Simulation summary

RuIrCu$_2$Al$_8$ (C222, no. 21), neutral $\mathrm{Vac_{Cu}}$ (next to 8 Al and 2 Ru), simulation box of 36 atoms
functional: rev-vdW-DF2
near-Fermi-level density of states (DOS, window half-width ≈ 0.4 eV): 0.382 states/eV per atom

NbWGeSi$_3$ (P4mm, no. 99), neutral $\mathrm{W_{Nb}}$, simulation box of 24 atoms
functional: HSE06 hybrid DFT
near-Fermi-level density of states (DOS, window half-width ≈ 0.4 eV): 0.197 states/eV per atom